Computed values

rhombohedral Sn2Au7Rb3Cs [R3m] was studied in PBE+D3(BJ) (remark: doubtful: it includes the strain energy of another functional's geometry), where its mixing energy relative to Cs4Au7Sn2 and Rb4Au7Sn2 in the R-3m structure equals -7.144 meV/atom.